Simulation summary

Q: What does r2SCAN give for Fe4ScSi2 [#58] (remark: metallic, and in good metals electrons carry most of the heat)?
A: The K/μ is 1.71, the vl is 6.51 km/s, the transverse acoustic velocity is 3.73 km/s, the Debye sound velocity vD is 4.15 km/s, the Debye temperature TD is 522 K and the κ_min is 1.4 W m-1 K-1.

Q: What does r2SCAN give for Mg3PN [Pm-3m]?
A: The K/μ is 1.17, the vl is 8.86 km/s, the transverse acoustic velocity is 5.60 km/s, the Debye sound velocity vD is 6.16 km/s, the Debye temperature TD is 756 K and the κ_min is 1.9 W m-1 K-1.